Simulation summary

| Crystal | Symmetry | Case | Theory | Density of states within about 0.2 eV of the Fermi level [states/eV per atom] |
|---|---|---|---|---|
| Sc4RuZnGa2 | R-3m | (10-10) face, 5.3 Å thick | DFT-HSE06 | 0.479 |